breaking of the Si-N bond by HF2⁻(aq) in SiN_x modeled as the cluster Si(NHSiH3)2(OH)-NHSiH3, 3 extra explicit H2O, [etchant] = 1 M, associative pathway by DLPNO-CCSD(T)/CBS//B3LYP-D4 plus ωB97M-V/SMD solvation (remark: this method missed its lab check) -> G(INT2, adduct) − G(separated reactants) at 25 °C -0.3 kJ/mol, Gibbs free energy change for forming the third intermediate (adduct) from the isolated reactants at 25 °C -2.9 kJ/mol
Si-N bond scission by aqueous H3PO4 in Si(NH2)(OH)2-NH2 (a model cluster for Si3N4), 3 extra explicit H2O, [etchant] = 1 M, associative pathway by ωB97M-V/C-PCM//B3LYP-D4 (remark: this method missed its lab check) -> G(INT2, adduct) − G(separated reactants) at 25 °C -21.9 kJ/mol, Gibbs free energy change for forming the third intermediate (adduct) from the isolated reactants at 25 °C -59.7 kJ/mol